Simulation summary

* MgSc2Te4 (C2/m): HSE06 hybrid DFT net magnetic moment μ 0.00 μB per atom